Computed values

Na3WO4F [Pnma] by r2SCAN => first-neighbor distance r(W–O) 1.78 angstrom, first-neighbor distance r(Na–F) 2.22 angstrom
PbRb2S4U [P2/m] by r²SCAN+rVV10 => mean atomic volume 28.9 Å³/atom